Simulation summary

1. dissociation of adsorbed MoO(NH)Cl into adsorbed MoO(NH) and Cl on Mo/N-terminated β-Mo2N(001): rev-vdW-DF2 (remark: the program warned about an electronic state) Mo-Cl bond length in the transition state (breaking bond) 2.73 Å, magnitude of the imaginary frequency at the transition state in the rigid-slab approximation 79 cm⁻¹, net Bader charge of the adsorbate at the transition state -1.24 e, ZPE correction to the forward barrier -0.02 eV
2. gas-phase dissociation Co(MeCp)H → CoH + MeCp: ωB97M-V//ωB97X-D3(BJ) (remark: not checked against measurements) bond strength (BDE, 0 K) 3.11 eV
3. Ti at the Cu(111)/Ru(0001) coincidence interface, one solute atom per 0.72 nm², with Ru strained -2.7% and -2.7% to fit a 13:12 surface-cell match at 16.1° rotation: RPBE (remark: the same calculation in r2SCAN missed its lab check; an idealized interface, with no sites tried inside the Ru; the conductor would break within itself first) Rice-Wang strengthening energy per solute atom (positive = strengthening, negative = embrittling), solute remaining on the Ru surface 0.26 eV
4. monoclinic ZrO2, space group P21/c, with Sc on 12.5% and Nb on 12.5% of cation sites, zero stress, one Zr24Sc4Nb4O64 special quasirandom structure (SQS): r²SCAN+rVV10 average Born effective charge of Sc 4.00 e, average Born effective charge of Zr 5.35 e, average Born effective charge of Nb 6.29 e, average Born effective charge of O -2.65 e
5. bixbyite In2O3, Ga–O defect pair (Ga_In–O_i), charge 0, C1 symmetry, local vibrational mode: the only one, mainly a stretch of O-O: r2SCAN (remark: its lab check passed, but had no case like this) harmonic wavenumber ν̃ 913 cm⁻¹, harmonic vibrational frequency with ¹⁸O substituted for ¹⁶O at the defect O atom 887 cm⁻¹, harmonic vibrational frequency with one ¹⁶O atom 1.49 Å from the defect's O replaced by ¹⁸O 888 cm⁻¹
6. non-crystalline InGaZnO4, O atom (bonded to 3 In; 2.62 Å from the defect) at interstitial H (charge -1; as H on metal; nearest metals In at 1.8 Å, Zn at 2.0 Å, In at 2.2 Å, In at 2.7 Å and Zn at 2.8 Å): LAK on r²SCAN geometries (remark: such values missed their lab check; a learned potential made the glass; usually not the lowest form at this charge) ¹⁷O quadrupole coupling constant (C_Q) 3.34 MHz
7. polar orthorhombic (Pca21) ZrO2 with Al on 6.25% of the cation sites, Ga on 6.25% of the cation sites and compensating vacancies on 3.12% of the O sites, stress-free, one quasi-random Zr28Al2Ga2O62 cell: r²SCAN+rVV10 (remark: the polar phase is strongly distorted) average Born effective charge of Al 3.33 e, average Born effective charge of Zr 5.27 e, average Born effective charge of Ga 3.43 e, average Born effective charge of O -2.60 e
8. pair of neutral C and Ir atoms in vacuum, lowest electronic state found, head-on collision, vs. center-of-mass energy: scalar-relativistic ωB97M-V (remark: not checked against measurements; lacks spin-orbit coupling, which matters here) internuclear separation at closest approach for E = 1 eV 1.265 Å, internuclear separation at closest approach for E = 3 eV 1.233 Å, internuclear separation at closest approach for E = 10 eV 1.152 Å, internuclear separation at closest approach for E = 30 eV 1.023 Å, internuclear separation at closest approach for E = 100 eV 0.835 Å
9. 0.25 ML O(hcp)/Ru(0001)-(2×2), C atom (bonded to 3 H and C; one of 2 alike) of intact adsorbed tricarbonyl(2,3-dimethylbutadiene)ruthenium, areal coverage of 0.99 per square nanometer: r²SCAN on r²SCAN+rVV10 geometries (remark: at best metastable, as a reacted form is lower; the hole is probably overscreened in this small cell) atoms-in-molecules (AIM) charge on C with the core vacancy present and its charge counted -1.12 e, Bader electrons gained by the adsorbate upon core-hole creation (overestimates the charge transfer) 0.72
10. gas-phase reaction MoCl2(NH2)3 → MoCl2(NH2)2 + NH2: PBE0-D3(BJ) Mo-N bond length to the leaving ligand in the reactant 1.928 Å, summed Wiberg-Mayer bond order to the departing ligand 1.05, relaxed force constant of the bond that breaks 345 N/m, total Bader charge of the departing ligand in the reactant complex -0.39 e, vertical electronic dissociation energy (unrelaxed fragments) 339 kJ/mol
11. 4H-SiC (P63mc) with Sb on 2.08% of the C sites (1.0×10²¹ cm⁻³), periodic array of neutral dopants, site beside 4 Si (hexagonal), at the undoped r2SCAN lattice, site symmetry 3m, no spin-orbit coupling: TASK on r²SCAN geometries (remark: not checked against measurements; another form is close in energy, and other methods may prefer it) root-mean-square matrix element for electron scattering by dopants, multiplied by the cell volume, at wavevector transfer 1.18 Å⁻¹ and 0.00 eV from the band edge 110 eV Å³
12. AlCl2I adsorbed on an aluminum-terminated γ-TiAl(110) slab: detailed balance with unit sticking on RPBE//rev-vdW-DF2 (remark: the same calculation in rev-vdW-DF2 missed its lab check on binding energies; some starts fell apart, so it may be short-lived) log10 k_des(200 °C) in s⁻¹ 4.8, log10 k_des(300 °C) in s⁻¹ 6.9, log10 k_des(400 °C) in s⁻¹ 8.4
13. N on O's site in amorphous In-Ga oxide (In:Ga = 1:1), at an O site originally bonded to In at 2.05 Å, In at 2.06 Å, In at 2.09 Å: HSE06 (remark: a learned potential made the glass; not checked against measurements, and a related check on crystals missed; a single hole may be bound too weakly; one site in one model) (+/0) CTL below the CBM 0.32 eV, (0/−) CTL below the CBM 0.43 eV, (+/0) CTL above the VBM 2.18 eV, (0/−) CTL above the VBM 2.07 eV
14. the aqueous cleavage of the Zn-O bond of Zn(OH)(H2O)2-OZn(OH)(H2O)2 (a cluster model of an oxide of In, Ga, Zn or Sn, such as IGZO or ITO) by HCl, 3 further explicit waters, etchant at 1 mol/L, its parts already together, an alternative to the lowest path found, a path on which the metal first binds the new group: PBE0-D3(BJ)/SMD//B3LYP-D4 (remark: this method missed its lab check; rough, as a constrained structure stands in for a saddle; the metal has fewer neighbors than in many solids, so may react far more easily than its film; the metal may hold too few waters; ωB97M-V's barriers on metals are below measured ones; forms with a further bridge, which can be much lower, were left out) largest free energy barrier at 25 °C measured from the reactants or any preceding minimum 50.3 kJ/mol
15. TiN in Fm-3m, open step along [11-2] on the N-ended (111) surface, unreconstructed, one layer high, from the vicinal (153) surface with terraces 4.5 Å wide, second lowest-energy edge termination in PBEsol at midway chemical potentials, whose least coordinated atom is N with 2 neighbours, stoichiometric: PBEsol (remark: may include a rearrangement that the flat terrace's cell can't make) reduction in step energy per period due to relaxation -690 meV
16. gaseous AsMe2(NHMe), name: dimethyl(methylamino)arsine: ωB97X-D3(BJ) distance from central As to ligand C 1.961 Å, As-N internuclear distance 1.847 Å, angle subtended at As by two C atoms 96 degrees, θ_min(C–As–N) 98 degrees, ∠(C–As–N)_max 102 degrees
17. 4H-SiC in #186, C–vacancy defect pair (C_Si–Vac_Si), 4H polytype, charge -2, spin 1, on the hexagonal site of Si and the quasi-cubic site of Si, about C1 symmetry, nucleus: Si with 4 C at 1.87 to 1.91 Å, 1.89 Å from the atom with the most spin, mean of 2 alike: HSE06 (remark: the isotropic part lacks core polarization) smallest-magnitude principal value of the ²⁹Si hyperfine tensor 17.8 MHz, median-magnitude eigenvalue of A(²⁹Si) 18.1 MHz, largest-magnitude principal component of A(²⁹Si) 19.4 MHz
18. amorphous phase of In-Ga-Zn-O with 3:1:2 cation stoichiometry, O atom (neighbours Zn at 1.95 Å (which has 4 O), Ga at 1.96 Å (5 O), Zn at 1.97 Å (4 O), Zn at 2.07 Å (4 O)), pristine, quenched model 7: r2SCAN (remark: not checked against measurements; a learned potential made the glass) O 1s binding energy shift in the initial-state approximation, relative to the O mean in the pristine film 0.44 eV
19. H-covered AlN(0001)-2×2 with N adatoms, reaction NH2(g) + H* → NH3(g) (abstraction by a radical) at a surface N adatom, 1.00 nm² cell: r²SCAN+rVV10 (remark: this method missed its lab check on barriers; no saddle was found; the barrier may be largely the molecule's release from another site; the surface has already gained unpaired spins) activation energy from the adsorbed state 2.27 eV
20. InGaZnO4 (R3m) containing 3.1×10²¹ cm⁻³ of Zr_Zn defects (25% of Zn sites), Ga and Zn ordered into separate layers, periodic impurities in the neutral charge state, lattice vectors from r2SCAN before doping, SOC off: r2SCAN (remark: not checked against measurements; the valence band edge is ill-defined) mean energy of the lowest Zr d level in the conduction band (above the valence band edge) 4.62 eV, bottom of the lowest Zr d level in the conduction band (above the valence band edge) 4.58 eV, top of the lowest Zr d level in the conduction band (above the valence band edge) 4.66 eV, filling of the lowest Zr d level in the conduction band 0.0 %, share on Zr of the lowest Zr d level in the conduction band 55 %
21. gadolinium- and cerium-doped Pca2_1 ZrO2 with the two dopants on 6.25% and 3.12% of the cation sites respectively and 1.56% of the O sites vacant for charge compensation, zero stress, single Zr29Gd2CeO63 SQS cell, homogeneous polarization switching with polar and spacer layers interchanged: r²SCAN+rVV10 mean anion displacement relative to the cations 0.496 Å, Z* of an anion averaged over its travel -1.97 e
22. B-O bond-breaking reaction in wet etching of borosilicate glass (modeled as a B(OH)2-OSi(OH)3 cluster) by aqueous H2PO4⁻, microsolvated by 3 extra waters, 1 mol/L etchant, associative route, not the most favorable path found: ωB97M-V/SMD//B3LYP-D4 (remark: this method missed its lab check) largest free energy barrier at 25 °C measured from the reactants or any preceding minimum 43.1 kJ/mol
23. bare CoSi2(111), ending in a Si-Co-Si trilayer, C atom (bonded to 3 F and C; 2.7 Å above the adsorbate-free surface's top heavy atom) of intact adsorbed hexafluoroacetylacetone (enol), coverage 0.91 per nm²: PBEsol ΔSCF on r²SCAN+rVV10 geometries (remark: not checked against measurements) core-level C 1s binding-energy shift (relative to C bonded to 3 F and C in gaseous Hhfac, 1.32, 1.34, 1.35 and 1.54 Å from its heavy neighbours, after adding the adsorbate-free surface's work function) -2.10 eV
24. Ru/GaSe monolayer with one upper-face Se monovacancy (one Ru atom, no substrate): RPBE on r²SCAN+rVV10 geometries (remark: not checked against measurements; a trap on the path costs more to leave; from below, a trap on the path costs more to leave; the highest hop lies on one face, not in the crossing; assumes that the spin changes freely; leaving the opening costs more) ΔE‡ for downward passage through the sheet, relative to the landing site on the upper face 2.67 eV, permeation barrier through the sheet from the lower side, relative to the adsorption site where the atom lands 0.11 eV